DFT results

We ran HSE03 on a thin (001)-oriented layer of TaPt2 (about 8 Å thick ({11-20} on the underlying hexagonal axes)) (remark: doubtful: this k-mesh is coarse for a metal) and found that its work function is 3.97 eV.

We ran HSE on Sr2PdNi3As4 (P-4m2) and found that its electronic density of states near the Fermi level (within about 0.4 eV) is 0.435 states/eV per atom.

We ran GGA-PBEsol on MnSn4Te4Se (I4) and found that its formation energy is -0.24 eV/atom.

We ran HSE on a neutral Ni monovacancy (V_Ni) (8-fold site) in Ni2Zn3Sn2 (#194) (42-atom cell, from the pure elements) (remark: doubtful: it includes the strain energy of another functional's geometry) and found that its formation energy E_f is 1.58 eV.

When a Sn substitutional on Ru (Sn_Ru) in RuI3 (#162) (1 in 6) is calculated with TM, the electronic density of states near the Fermi level (within about 0.4 eV) is 0.862 states/eV per atom, the spin polarization near the Fermi level is -33.62 %, the total magnetic moment per cell is 3.793 Bohr magnetons and the highest spin moment of any atom is 0.622 Bohr magnetons.

We ran r2SCAN+SOC on Zr10IrSb5 (#5) and found that its electronic density of states near the Fermi level (within about 0.4 eV) is 0.726 states/eV per atom.

When CeGaO3 (R-3c) is calculated with MVS, the net magnetic moment μ is 0.20 μB/atom.

We ran r²SCAN on Sr2IrCd2 (#12) and found that its volume per atom is 28.5 Å^3/atom.

We ran HSE on ZrAuGa (#62) and found that its calculated occupied-unoccupied gap is 0.000 eV.

When a W substitutional on Ir (W_Ir) (site 1 of 2) in TaIr (#51) (1 in 12) is calculated with MS-PBEl, the electronic density of states near the Fermi level (within about 0.4 eV) is 0.756 states/eV per atom.

When CsSn2Br5 (I4/mcm) is calculated with HSE, the formation energy is -1.17 eV/atom.

When a (1 0 1) slab of Ca2Mg3La (#123) (11.1 Å film) is calculated with HSE12s, the calculated band gap is 0.00 eV.